Relaxed structures from a DFT study of the aqueous cleavage of the Sc-O bond of Sc(OH)F(H2O)-OSc(OH)2(H2O) (a cluster model of Sc2O3) by H2O2 (keeping its O-O bond); 3 further explicit waters

They can include metastable forms and fragments. Learned potentials proposed many of the starting structures.

The reactants' complex (1 F, 15 H, 11 O and 2 Sc atoms, singlet), relaxed in B3LYP-D4 in a continuum of water:
29
pbc="F F F"
O 1.693 -1.177 -1.22
Sc 1.491 0.767 -0.588
O 3.245 1.504 -1.05
O 0.866 2.715 0.422
O 1.106 0.078 1.379
Sc -0.444 -1.181 1.866
O -1.765 -1.25 0.182
O -1.533 0.338 2.598
F -0.538 -2.396 3.35
O -1.782 2.166 0.796
O -2.209 1.412 -0.362
O -0.067 1.225 -1.799
O 0.799 -2.633 0.736
O -0.663 -2.129 -2.075
H 2.486 -1.472 -1.689
H 3.481 2.434 -1.166
H -0.112 2.649 0.585
H 0.994 3.518 -0.105
H -2.085 -0.333 -0.013
H -2.324 0.208 3.139
H -1.719 1.452 1.528
H 1.231 0.788 2.028
H -1.367 1.379 -0.948
H 0.395 -3.449 0.402
H -0.265 0.584 -2.497
H 0.248 -1.762 -1.897
H 1.227 -2.17 -0.059
H -1.403 -1.606 -0.683
H -0.986 -1.661 -2.86

The products' complex (1 F, 15 H, 11 O and 2 Sc atoms, singlet), relaxed in B3LYP-D4 in a continuum of water:
29
pbc="F F F"
O 1.624 -1.123 -2.177
Sc -0.462 -0.652 -1.839
O 0.316 1.283 -1.357
O -2.314 0.015 -0.906
O -0.522 -2.224 -0.599
Sc 1.877 0.007 1.627
O 0.253 1.131 2.156
O 0.921 -1.916 1.491
F 3.118 0.013 3.095
O 2.515 1.078 0.028
O 2.871 -0.357 -0.127
O -1.115 -0.826 -3.649
O -0.921 2.824 0.456
O -2.093 -0.075 1.706
H 2.195 -0.822 -1.357
H 1.214 1.256 -0.882
H -2.702 0.865 -1.166
H -2.277 0.006 0.104
H 0.219 1.444 3.072
H 0.328 -2.072 0.66
H -0.234 1.898 -0.799
H -1.382 -2.577 -0.328
H -1.696 -1.492 -4.04
H -0.511 3.7 0.505
H 0.412 -2.224 2.257
H -0.468 2.277 1.161
H 2.05 -0.761 -2.969
H -2.015 -1.005 1.966
H -1.201 0.331 1.91

An intermediate (1 F, 15 H, 11 O and 2 Sc atoms, singlet), relaxed in B3LYP-D4 in a continuum of water:
29
pbc="F F F"
O 1.031 -1.341 -1.581
Sc -0.908 -0.096 -1.518
O 0.372 1.429 -1.969
O -2.595 0.952 -1.208
O -0.623 -0.39 0.534
Sc 1.047 0.289 1.618
O -0.323 1.874 2.236
O 1.23 -1.803 2.213
F 2.061 0.73 3.213
O 1.895 1.495 0.044
O 2.419 0.124 0.121
O -1.597 -1.314 -2.924
O -2.152 2.809 0.6
O 0.679 -3.439 0.196
H 1.691 -0.823 -1.031
H -0.014 2.306 -2.107
H -2.381 2.118 -0.1
H -3.262 1.138 -1.883
H -1.03 2.236 1.615
H 2.02 -2.093 2.695
H 1.286 1.51 -0.82
H -1.451 -0.422 1.035
H -1.058 -1.996 -3.347
H -2.982 2.995 1.063
H 1.052 -2.485 1.499
H 0.014 2.621 2.753
H 1.436 -1.486 -2.45
H 0.81 -2.797 -0.54
H 1.331 -4.141 0.044

An intermediate (1 F, 15 H, 11 O and 2 Sc atoms, singlet), relaxed in B3LYP-D4 in a continuum of water:
29
pbc="F F F"
O 1.407 -0.416 -2.007
Sc -0.631 0.312 -1.495
O 0.67 2.087 -1.16
O -2.16 1.586 -1.46
O -0.534 -0.301 0.43
Sc 1.197 -0.192 1.641
O -0.056 1.389 2.597
O 1.052 -2.401 1.369
F 1.996 -0.528 3.384
O 2.268 1.242 0.68
O 2.658 -0.118 0.231
O -1.304 -1.327 -2.403
O -1.705 2.776 0.964
O 0.067 -3.242 -1
H 1.438 -1.352 -2.258
H 0.196 2.863 -0.825
H -1.955 2.351 0.099
H -3.075 1.328 -1.64
H 0.359 2.032 3.192
H 0.689 -2.719 0.495
H 1.353 1.839 -0.438
H -1.327 -0.702 0.815
H -2.243 -1.511 -2.545
H -2.541 3.037 1.378
H 1.818 -2.958 1.573
H -0.667 1.903 1.998
H 1.984 -0.329 -1.165
H -0.461 -4.051 -0.937
H -0.493 -2.597 -1.513

An intermediate (1 F, 15 H, 11 O and 2 Sc atoms, singlet), relaxed in B3LYP-D4 in a continuum of water:
29
pbc="F F F"
O -2.382 1.158 -0.535
Sc -1.071 -0.286 -1.085
O -2.364 -1.746 -1.405
O 0.717 -1.481 -1.724
O -0.422 -0.768 0.847
Sc 1.496 -0.57 1.68
O -1.129 0.24 -3.289
O -0.885 2.759 0.881
F 2.642 -0.633 3.263
O 2.508 0.414 0.23
O 2.568 -1.055 0.023
O 0.494 1.362 -1.147
O 0.685 1.329 2.504
O 1.176 -2.756 2.149
H -0.77 1.104 -3.546
H -2.132 -2.64 -1.691
H 0.088 1.896 1.938
H 1.055 -1.324 -2.618
H 1.504 -1.346 -1.086
H 1.925 -3.275 2.482
H 1.325 1.023 -0.682
H -1.133 -1.038 1.447
H 0.191 2.106 -0.589
H 1.294 1.933 2.956
H -1.594 2.21 0.415
H -1.979 0.157 -3.751
H -3.277 0.924 -0.251
H -1.285 3.608 1.116
H 0.753 -3.305 1.469

An intermediate (1 F, 15 H, 11 O and 2 Sc atoms, singlet), relaxed in B3LYP-D4 in a continuum of water:
29
pbc="F F F"
O 0.418 -0.644 -1.572
Sc -1.41 0.548 -1.001
O -0.248 2.145 -1.514
O 3.351 0.855 2.502
O -0.734 0.613 0.977
Sc 1.233 0.656 1.702
O -3.196 1.322 -0.79
O 1.191 -1.315 2.137
F 0.835 1.806 3.238
O 1.728 2.09 0.078
O 2.198 0.709 -0.137
O -1.943 0.037 -3.137
O -2.186 -1.536 -0.535
O 0.089 -2.723 0.215
H 0.429 -1.515 -1.113
H -0.656 3.02 -1.571
H -2.924 -1.578 0.093
H 3.504 0.812 3.46
H -3.987 1.324 -1.343
H 1.945 -1.741 2.569
H 0.932 2.183 -0.588
H -1.368 0.259 1.618
H -2.582 0.609 -3.591
H -1.465 -2.112 -0.165
H 0.535 -2.257 0.994
H -1.217 -0.101 -3.767
H 1.163 -0.134 -1.135
H 0.31 -3.663 0.278
H 4.058 0.33 2.096

An intermediate (1 F, 15 H, 11 O and 2 Sc atoms, singlet), relaxed in B3LYP-D4 in a continuum of water:
29
pbc="F F F"
O 0.089 -1.281 -1.169
Sc -1.251 0.55 -1.221
O 0.287 1.531 -2.113
O 3.509 0.617 2.315
O -0.493 1.087 0.646
Sc 1.41 0.792 1.466
O -2.79 1.78 -1.373
O 0.771 -0.77 2.572
F 1.439 2.495 2.429
O 2.262 1.342 -0.52
O 2.264 -0.097 -0.202
O -1.867 -0.45 -3.144
O -2.634 -0.908 -0.182
O -0.845 -2.327 1.213
H -0.153 -1.871 -0.419
H 0.521 1.359 -3.036
H -3.364 -0.511 0.317
H 3.675 0.892 3.231
H -2.727 2.658 -1.772
H 1.369 -1.234 3.175
H 1.499 1.441 -1.217
H -1.154 1.42 1.271
H -2.271 0.092 -3.84
H -2.131 -1.48 0.456
H -0.923 -3.205 1.612
H -1.233 -1.033 -3.59
H 0.972 -0.893 -0.9
H -0.229 -1.783 1.804
H 3.999 -0.211 2.193

An intermediate (1 F, 15 H, 11 O and 2 Sc atoms, singlet), relaxed in B3LYP-D4 in a continuum of water:
29
pbc="F F F"
O 2.487 -1.272 -1.534
Sc 2.378 0.7 -0.576
O 4.147 1.437 -0.864
O 1.434 2.167 0.785
O 1.788 -0.534 0.982
Sc -0.271 -1.116 0.984
O -2.375 -1.794 0.941
O -0.651 0.827 1.697
F -0.11 -2.183 2.588
O -1.834 1.294 -0.487
O -1.065 0.142 -0.901
O 0.994 1.238 -1.944
O 0.338 -2.298 -0.581
O -4.124 -0.182 -0.268
H 1.628 -1.764 -1.238
H 4.946 1.417 -0.321
H 0.611 1.758 1.211
H 1.17 3.029 0.429
H -2.749 -2.199 1.738
H -1.001 0.985 2.584
H -1.516 1.343 0.48
H 2.028 -0.179 1.852
H -0.267 0.573 -1.4
H -0.309 -2.556 -1.252
H 1.118 0.986 -2.87
H -3.425 0.507 -0.384
H 2.509 -1.301 -2.503
H -4.781 0.216 0.323
H -3.098 -1.241 0.528

An intermediate (1 F, 15 H, 11 O and 2 Sc atoms, singlet), relaxed in B3LYP-D4 in a continuum of water:
29
pbc="F F F"
O 3.101 -1.424 -0.819
Sc 1.531 -0.203 -0.922
O 2.728 0.902 -2.516
O 0.321 1.506 -1.043
O 0.468 -1.001 0.719
Sc -1.55 -0.885 1.16
O -1.868 -1.316 -0.974
O -1.364 0.154 2.89
F -1.803 -2.691 1.815
O -1.573 2.232 1.369
O -1.691 1.233 0.325
O 0.329 -1.179 -2.257
O 2.672 1.123 0.583
O -3.795 -0.645 1.186
H 3.285 0.678 1.189
H 3.341 0.389 -3.066
H 2.242 1.479 -3.126
H 0.673 2.404 -0.981
H -2.57 -0.857 -1.458
H -0.597 0.026 3.466
H -1.425 1.622 2.158
H 1.028 -1.252 1.469
H -0.793 1.399 -0.292
H 2.138 1.714 1.137
H 0.595 -2.056 -2.567
H -4.298 -1.092 1.886
H 4.043 -1.233 -0.911
H -4.151 0.257 1.139
H -1.018 -1.282 -1.56

The products' complex (1 F, 15 H, 11 O and 2 Sc atoms, singlet), relaxed in B3LYP-D4 in a continuum of water:
29
pbc="F F F"
O -1.275 1.628 -0.382
Sc -1.071 0.009 -1.576
O -1.484 0.857 -3.325
O -1.057 -2.069 -2.573
O -1.013 -1.284 0.232
Sc 1.766 0.819 2.078
O 0.254 2.331 1.531
O 0.146 -0.385 2.328
F 2.682 2.224 3.075
O 2.448 0.982 0.062
O 3.057 -0.115 0.831
O 0.972 -0.046 -1.657
O -3.285 -0.501 -1.389
O 2.614 -0.461 3.75
H 0.612 3.2 1.295
H -1.587 0.38 -4.16
H -3.545 -1.229 -0.803
H -1.819 -2.311 -3.124
H -0.274 -2.268 -3.11
H 2.534 -1.425 3.671
H 1.821 0.52 -0.663
H -0.547 -0.934 1.079
H 1.39 0.113 -2.516
H -3.817 -0.602 -2.194
H 0.159 -1.096 2.983
H -0.379 2.066 0.761
H -2.126 2.086 -0.33
H -0.708 -2.195 0.107
H 3.532 -0.294 4.018

The products' complex (1 F, 15 H, 11 O and 2 Sc atoms, singlet), relaxed in B3LYP-D4 in a continuum of water:
29
pbc="F F F"
O -1.898 0.235 1.386
Sc 0.743 0.359 -1.767
O 2.219 0.983 -2.952
O -0.74 1.045 -3.363
O 0.381 2.036 -0.687
Sc -0.42 0.143 2.79
O 0.7 -1.561 -3.007
O -1.153 -0.508 -0.949
F -0.69 1.066 4.479
O 0.696 -1.447 1.773
O 1.382 -0.794 2.903
O 1.79 -0.627 -0.338
O 0.413 1.89 1.826
O -1.57 -1.538 3.756
H 0.038 -1.635 -3.713
H 2.567 1.883 -2.889
H 1.289 2.185 2.114
H -1.616 0.627 -3.392
H -0.444 1.109 -4.285
H -1.333 -1.789 4.663
H 1.193 -1.105 0.919
H -0.195 2.742 -1.01
H 2.754 -0.695 -0.357
H 0.394 1.973 0.786
H -2.778 -0.104 1.599
H 0.668 -2.405 -2.53
H -1.475 -0.228 -0.013
H -1.268 -1.468 -1.005
H -1.648 -2.371 3.264

The reactants' complex (1 F, 15 H, 11 O and 2 Sc atoms, singlet), relaxed in B3LYP-D4 in a continuum of water:
29
pbc="F F F"
O 1.811 -1.433 -1.556
Sc 1.707 0.521 -1.008
O 3.397 1.112 -1.841
O 1.671 2.534 0.048
O 1.087 -0.057 0.913
Sc -0.642 -1.167 1.295
O -1.517 -0.861 -0.741
O -1.549 0.525 1.93
F -0.171 -2.019 2.967
O -0.908 2.716 0.755
O -1.606 2.653 -0.508
O -0.065 0.985 -1.898
O 0.401 -2.772 0.129
O -2.477 -2.452 1.397
H 2.618 -1.844 -1.895
H 3.846 1.946 -1.647
H 0.741 2.704 0.366
H 1.926 3.307 -0.479
H -1.028 -0.159 -1.279
H -2.462 0.519 2.247
H -1.191 1.849 1.234
H 1.231 0.622 1.59
H -1.016 2.059 -1.067
H 1.009 -2.33 -0.568
H -1.551 -1.65 -1.303
H -2.796 -2.781 2.252
H 0.966 -3.366 0.646
H -0.166 1.073 -2.856
H -3.267 -2.237 0.876
